Fe₃Ir₂ (C2/m) by r²SCAN → ρ 14.09 g/cm3, ΔE vs. competing phases 99 meV/atom, crystal binding energy relative to isolated atoms 5.74 eV atom⁻¹, density of states at the Fermi level 0.61 per eV per atom
(103)-oriented SrZnAsF surface (P4/nmm) by r2SCAN+rVV10 → surface energy σ 0.87 J/m²
Bi₃ScO₆ (R3̄), gap: G0W0 by the Bethe-Salpeter equation (on r2SCAN's bands, from G0W0's gap) → computed first bright exciton energy (based on the G0W0 gap) 3.51 eV
VNiAl (Cmcm) by r²SCAN → magnetic moment per atom 0.00 μB/atom
Fe6GeB2 (Immm) by r²SCAN → formation enthalpy -0.09 eV atom⁻¹
Nb₂MnFe₃ (P6₃/mmc) by r²SCAN → shear modulus 91 GPa, tensile modulus 230 GPa
(211)-oriented Rb₂HgSnSe₄ surface (I4̄2m) by r²SCAN → surface energy σ 0.32 J/m²
(001)-oriented GdFeAl₄ surface (Pmma) by r²SCAN → vacuum work function 3.66 eV
Tl₂Sr₂O₅ (Ima2) by HSE06 → computed band-gap energy 0.36 eV
ordered GeTe₀.₈₇₅Se₀.₁₂₅ (R3m) by r2SCAN+rVV10 → atomic volume 26.8 Å^3/atom
ZrVMo (Imma), (011) surface by r²SCAN → vacuum work function 2.99 eV
CuMg₉O₁₀ (C2/m) by r2SCAN+U → ρ 3.94 g/cm3, ΔE vs. competing phases 21 meV/atom
(202̄5)-oriented Ca₂Al₃Si surface (R3̄m) by r²SCAN → surface energy σ 0.98 J/m²
Mn4Co3 (R-3) by PBEsol+DMFT at 600 K with a fixed double counting → proportion of states on the magnetic ions at the poorer edge of the DMFT band gap, defined as 0 if the gap is absent or set by a broad band 0.00 %, DMFT lasting moment m averaged over the Mn sites 3.21 Bohr magnetons
Th₅Ni₆ (Cmmm) by the RPA on the volume (on r2SCAN's orbitals) → V0 (RPA) 21.01 Å^3/atom
AlSi₆As (R3m) by HSE06 → computed band-gap energy 0.40 eV
xenotime-type ScAsO₄ by HSE06 → computed Eg^dir 6.00 eV
Ba3SrO4 (Amm2), (100) surface by r²SCAN → surface energy σ 0.41 J/m²
mullite-type Bi₂Fe₂Al₂O₉ by r2SCAN+U → formation enthalpy -2.15 eV atom⁻¹
Sr3Hf2O7 (Ccce) by r²SCAN → atomic volume 14.6 Å^3/atom
SiP (P6₃/mmc) by derived from diffusion Monte Carlo on cohesion (with LDA's fixed nodes) and from the RPA on formation and cohesion (on r2SCAN's orbitals) → amount by which the random phase approximation underestimates the cohesive energy 0.11 eV atom⁻¹
Ti3NbAl2 (P-3m1), (10-13) surface by r²SCAN → surface energy σ 2.12 J/m²
ZnInGaS₄ (I4̄) by r²SCAN → shear modulus 25 GPa, tensile modulus 62 GPa
LiCo2O4 (C2/c) by r2SCAN+U → largest site-resolved magnetic moment 1.02 Bohr magnetons, spontaneous magnetization 0.00 T, ferromagnetic stabilization energy relative to the lowest competing magnetic order -5 meV per magnetic atom
SrMg3GeN4 (Cm) by AFQMC on cohesion (with the RPA's size correction) → AFQMC cohesive energy 4.15 eV atom⁻¹, correlation share of E_coh 46 %
(021)-oriented ordered Ta₀.₅Nb₁.₅Ni surface (Fmm2), spin-restricted by r²SCAN → surface energy σ 2.74 J/m²
(101̄0)-oriented V₂Cu₃Sb₄ surface (P6₃/mmc) by r²SCAN → surface energy σ 0.98 J/m²
perovskite DyVO₃ by PBEsol+DMFT at 600 K, paramagnetic (remark: 4f moments left out; 4f levels left out) → maximum root-mean-square z component of the instantaneous local moment in DMFT 2.14 Bohr magnetons, largest persistent on-site moment along one axis in the paramagnetic DMFT solution 1.92 Bohr magnetons, computed energy gap of the paramagnetic state from dynamical mean-field theory 0.99 eV
RbSc₅S₈ (C2/m) by HSE06 → computed band-gap energy 2.53 eV
Fe₅Ga₃Ge₂ (Cmcm) by r²SCAN → formation enthalpy -0.05 eV atom⁻¹
ordered Ba₀.₅Sr₀.₅CuO₂ (P4/mmm) by r²SCAN → B0 118 GPa
(112)-oriented SrAuIn₃ surface (I4mm) by r²SCAN → surface energy σ 0.62 J/m²